Computed values

Formula & Method & Remark & Reaction energy (each species adsorbed separately) [eV] \\
\hline
elementary step HN(CH3)2* → N(CH3)2* + H* on the Al/Cu-terminated η2-CuAl(001) surface, with cell axes ordered b < c < a & r²SCAN+rVV10//rev-vdW-DF2 & not checked against measurements & 0.21 \\
surface step SiIOC(CH3)(CHC(CH3)(O))* → SiOC(CH3)(CHC(CH3)(O))* + I* on the Co/Si-terminated CoSi2(110) surface & rev-vdW-DF2 & not checked against measurements & 0.10 \\